{"formula": "rhombohedral InNi3Zn2", "sg": "R-3m", "xc": "r²SCAN", "ρλ along the c-axis [10⁻¹⁶ Ω m²]": 7.519}
{"formula": "rhombohedral Ga2NAs", "sg": "R3m", "case": "under an applied pressure of 6 GPa", "xc": "r²SCAN", "remark": "doubtful: two programs disagree under PBEsol", "ρλ along the c-axis [10⁻¹⁶ Ω m²]": 102.9}
{"formula": "tetragonal PtCoSi4", "sg": "P4/mmm", "case": "under an applied pressure of 12 GPa", "xc": "GGA-PBEsol", "ρλ along the c-axis [10⁻¹⁶ Ω m²]": 16.66}
{"formula": "AlB2-type vanadium diboride", "xc": "r²SCAN", "ρλ along the c-axis [10⁻¹⁶ Ω m²]": 6.174}